Computed values

When the (11-20) face of KCuTe in P-6m2 (6.6 Å film) is calculated with DFT (LDA), the VBM depth below vacuum is 4.27 eV.